Calculated properties

We ran r²SCAN+rVV10 on PtN6H12O4 (space group C2/m) (remark: doubtful: the cells may be in different spin or electronic states, so their differences needn't come from the stated change) and found that its mean distance from the Pt site to its 6 nearest neighbours is 2.033 Å.
When VNbSi2 (space group R-3m) is calculated with PBEsol, the volume is 15.2 Å³ per atom.